Calculated properties

## Al(N(CH3)2)2* + TaCl5* → Al(N(CH3)2)2Cl* + TaCl4* on the Al-terminated Al3Ta(110) surface
harmonic transition-state theory on optB88-vdW//rev-vdW-DF2 results
remark: the same calculation in rev-vdW-DF2 missed its lab check on barriers; the program warned about an electronic state
log10 of the reverse rate coefficient in s⁻¹ per surface site at 300 °C, for unit coverages of the reacting species: -1.2

## reaction Si2H6* → 2 SiH3* on Si-terminated C54-TiSi2(111) precovered with 4.4 CH3CH(CH3)O per nm², 1.36 nm² cell
harmonic transition-state theory on rev-vdW-DF2 results
remark: this method missed its lab check on clean surfaces' barriers; the surface itself rearranges; an adsorbed state may be short-lived; the layer has a lower arrangement that the search missed; counts from the reactant's rearranged layer; the top may be too high, as its layer is in a higher form than the reactant's; the search may have missed a lower arrangement of the layer; only an estimate, as no saddle converged
log10 of the reverse rate coefficient in s⁻¹ per surface site at 300 °C, for unit coverages of the reacting species: 8.4

## reaction Rh(C2H4)2(Cp)* + O* → Rh(C2H4)2* + cyclo[CH(O)CHCHCHCH]* on Rh(111)
harmonic transition-state theory on optB88-vdW//rev-vdW-DF2 results
remark: the same calculation in rev-vdW-DF2 missed its lab check on barriers; the barrier may be too low, as DFT didn't follow the whole path; only an estimate, as no saddle converged
log10 of the reverse rate coefficient in s⁻¹ per surface site at 300 °C, for unit coverages of the reacting species: -0.2

## decomposition of adsorbed MoO2 to adsorbed MoO and adsorbed O on silicon-terminated tetragonal MoSi2(112) with 12.1 preadsorbed oxygen atoms per square nanometer, 1.24 nm² cell
harmonic transition-state theory on r2SCAN+rVV10//rev-vdW-DF2 results
remark: the same calculation in rev-vdW-DF2 missed its lab check on clean surfaces' barriers; the surface itself rearranges; the layer rearranges into a higher form than its reference, and a lower one may exist; an adsorbed atom has sunk below the surface; the layer has a lower arrangement that the search missed; may include a further rebuilding of the surface; the products may have a lower form, or attract
log10 of the reverse rate coefficient in s⁻¹ per surface site at 300 °C, for unit coverages of the reacting species: 3.4

## the reaction CH3CH2OH* + F* → CH3CH2O* + HF* on Ir(111)
harmonic transition-state theory on r2SCAN+rVV10//rev-vdW-DF2 results
remark: the same calculation in rev-vdW-DF2 missed its lab check on barriers
log10 of the reverse rate coefficient in s⁻¹ per surface site at 300 °C, for unit coverages of the reacting species: 12.6

## Al(CH3)3F(a) + MoF4(a) → Al(CH3)2F(a) + Mo(CH3)F4(a) on a Mo(110) surface
harmonic transition-state theory on optB88-vdW//rev-vdW-DF2 results
remark: the same calculation in rev-vdW-DF2 missed its lab check on barriers; a pose with a barely broken bond is lower
log10 of the reverse rate coefficient in s⁻¹ per surface site at 300 °C, for unit coverages of the reacting species: 1.5

## dissociation of adsorbed SiH3SiH2SiH2 into adsorbed SiH2SiH2 and SiH3 on the Si-terminated TaSi2(10-12) surface
harmonic transition-state theory on rev-vdW-DF2 results
remark: this method missed its lab check on barriers; an adsorbate has partly split
log10 of the reverse rate coefficient in s⁻¹ per surface site at 300 °C, for unit coverages of the reacting species: 3.6

## transfer of one hydrogen atom from adsorbed Mo(NH3)Cl to the Mo/N-terminated β-Mo2N(001) surface to leave adsorbed Mo(NH2)Cl
harmonic transition-state theory on RPBE//rev-vdW-DF2 results
remark: the program warned about an electronic state
log10 of the reverse rate coefficient in s⁻¹ per surface site at 300 °C, for unit coverages of the reacting species: -1.7

## reaction Al(CH3CH(CH2)CH3)2(CH2CHCH2)* → Al(CH3CH(CH2)CH3)(CH2CHCH2)* + CH3CH(CH2)CH3* on Al/Rh-terminated RhAl(110)
harmonic transition-state theory on r2SCAN+rVV10//rev-vdW-DF2 results
remark: the same calculation in rev-vdW-DF2 missed its lab check on barriers; no saddle was found on the path
log10 of the reverse rate coefficient in s⁻¹ per surface site at 300 °C, for unit coverages of the reacting species: 10.5
log10 of the reaction probability per gas-surface collision at 300 °C: 0.0

## surface reaction Zn(C2H5)Cl_ads → Zn(C2H5)_ads + Cl_ads on single-crystal W(110)
harmonic transition-state theory on optB88-vdW//rev-vdW-DF2 results
remark: the same calculation in rev-vdW-DF2 missed its lab check on barriers; no saddle, as the path falls straight to the products; a reactant or product has no intact minimum
log10 of the reverse rate coefficient in s⁻¹ per surface site at 300 °C, for unit coverages of the reacting species: 3.5

## reaction Ru(Me-amd)(CO)* → Ru(CO)* + Me-amd* on Ru(10-11), Me-amd: N,N'-dimethylacetamidinate
harmonic transition-state theory on rev-vdW-DF2 results
remark: this method missed its lab check on barriers
log10 of the reverse rate coefficient in s⁻¹ per surface site at 300 °C, for unit coverages of the reacting species: 7.1

## the reaction Co(PF3)* → Co* + PF3* on Al/Co-terminated CoAl(110)
harmonic transition-state theory on RPBE//rev-vdW-DF2 results
remark: may include the slab's own magnetism; the program warned about an electronic state; the saddle has no imaginary mode on a rigid slab; an earlier saddle may be higher; the saddle is mainly another motion than the bond's breaking
log10 of the reverse rate coefficient in s⁻¹ per surface site at 300 °C, for unit coverages of the reacting species: 6.2

## dissociation of adsorbed SiH3OC(CH3)(CHC(CH3)(O)) into adsorbed SiH2OC(CH3)(CHC(CH3)(O)) and an adsorbed H atom on the Co/Si-terminated (110) surface of CoSi2
harmonic transition-state theory on r2SCAN+rVV10//rev-vdW-DF2 results
remark: the same calculation in rev-vdW-DF2 missed its lab check on barriers; it probably has a faster way to split
log10 of the reverse rate coefficient in s⁻¹ per surface site at 300 °C, for unit coverages of the reacting species: -0.9
log10 of the reaction probability per gas-surface collision at 300 °C: 0.0

## the reaction SiCl2F2* → SiCl2F* + F* on Si-terminated Mo5Si3(110)
harmonic transition-state theory on RPBE//rev-vdW-DF2 results
log10 of the reverse rate coefficient in s⁻¹ per surface site at 300 °C, for unit coverages of the reacting species: 1.1
log10 of the reaction probability per gas-surface collision at 300 °C: -16.4

## elementary step Ta(NH2)Br4* → Ta(NH)Br4* + H* on the N-terminated (10-11) surface of ε-phase TaN
harmonic transition-state theory on rev-vdW-DF2 results
remark: this method missed its lab check on barriers; only an estimate, as no saddle converged; a reactant or product has no intact minimum
log10 of the reverse rate coefficient in s⁻¹ per surface site at 300 °C, for unit coverages of the reacting species: -4.6

## elementary step TiF4* + AlI3* → AlFI3* + TiF3* on the Al-terminated (110) surface of γ-TiAl
harmonic transition-state theory on r2SCAN+rVV10//rev-vdW-DF2 results
remark: the same calculation in rev-vdW-DF2 missed its lab check on barriers; the energy of spin polarization is rev-vdW-DF2's; the slab's lower magnetic state isn't used; a reactant or product has no intact minimum
log10 of the reverse rate coefficient in s⁻¹ per surface site at 300 °C, for unit coverages of the reacting species: 2.5

## the reaction HCl* + O* → OH* + Cl* on Al-terminated θ-CuAl2(001)
harmonic transition-state theory on rev-vdW-DF2 results
remark: this method missed its lab check on barriers; a lower minimum than the products' lies just after the saddle; no saddle, as the path falls straight to the products
log10 of the reverse rate coefficient in s⁻¹ per surface site at 300 °C, for unit coverages of the reacting species: 7.3

## Br atom transfer from adsorbed Al(CH3)2Br to the Al-terminated Al3Ti(110) surface, leaving Al(CH3)2*
harmonic transition-state theory on rev-vdW-DF2 results
remark: this method missed its lab check on barriers; only an estimate, as no saddle converged
log10 of the reverse rate coefficient in s⁻¹ per surface site at 300 °C, for unit coverages of the reacting species: 12.3
log10 of the reaction probability per gas-surface collision at 300 °C: 0.0

## reaction NbH3Cp2* + H* → NbH3(Cp)* + CpH* on Si-terminated NbSi2(10-12)
harmonic transition-state theory on r2SCAN+rVV10//rev-vdW-DF2 results
remark: the same calculation in rev-vdW-DF2 missed its lab check on barriers; the surface itself rearranges; the saddle is only one stage's, and another may be higher; the barrier may be far too high, as the path may not begin at the reactant's lowest pose; DFT didn't follow the whole path
log10 of the reverse rate coefficient in s⁻¹ per surface site at 300 °C, for unit coverages of the reacting species: -13.2

## H atom transfer from adsorbed RuHCl3 to the Al-terminated RuAl(100) surface, leaving RuCl3*
harmonic transition-state theory on rev-vdW-DF2 results
remark: this method missed its lab check on barriers; a bond is so stretched that an adsorbate may be little more than its pieces
log10 of the reverse rate coefficient in s⁻¹ per surface site at 300 °C, for unit coverages of the reacting species: 8.9

## reaction Al(C2H5)2(acac)* → Al(C2H5)(acac)* + C2H5* on Al/Sc-terminated Al3Sc(111), acac: acetylacetonate
harmonic transition-state theory on RPBE//rev-vdW-DF2 results
log10 of the reverse rate coefficient in s⁻¹ per surface site at 300 °C, for unit coverages of the reacting species: 0.9
log10 of the reaction probability per gas-surface collision at 300 °C: -24.0

## dissociation step SiO(a) → O(a) + Si(a) on PtSi(011) (Si-terminated, b < a < c)
harmonic transition-state theory on RPBE//rev-vdW-DF2 results
remark: the surface itself rearranges
log10 of the reverse rate coefficient in s⁻¹ per surface site at 300 °C, for unit coverages of the reacting species: 10.9

## surface reaction AlH3I_ads → AlH3_ads + I_ads on single-crystal Cu(111)
harmonic transition-state theory on RPBE//rev-vdW-DF2 results
log10 of the reverse rate coefficient in s⁻¹ per surface site at 300 °C, for unit coverages of the reacting species: 10.6

## dissociation of adsorbed SiIOC(CH3)(CHC(CH3)(O)) into adsorbed SiOC(CH3)(CHC(CH3)(O)) and an adsorbed I atom on the Ni/Si-terminated (111) surface of NiSi
harmonic transition-state theory on RPBE//rev-vdW-DF2 results
remark: the surface itself rearranges
log10 of the reverse rate coefficient in s⁻¹ per surface site at 300 °C, for unit coverages of the reacting species: 0.3

## splitting of molecularly adsorbed Br2 into 2 Br adatoms on the Si-terminated (112) facet of tetragonal-phase WSi2
harmonic transition-state theory on r2SCAN+rVV10//rev-vdW-DF2 results
remark: the same calculation in rev-vdW-DF2 missed its lab check on barriers; no saddle, as the path falls straight to the products; a reactant or product has no intact minimum
log10 of the reverse rate coefficient in s⁻¹ per surface site at 300 °C, for unit coverages of the reacting species: -3.6

## surface reaction Si2H6* → SiH3SiH2* + H* on the Si-terminated IrSi(011) surface (axes b < a < c)
harmonic transition-state theory on optB88-vdW//rev-vdW-DF2 results
remark: the same calculation in rev-vdW-DF2 missed its lab check on barriers; an adsorbate has partly split; it probably has a faster way to split
log10 of the reverse rate coefficient in s⁻¹ per surface site at 300 °C, for unit coverages of the reacting species: -4.2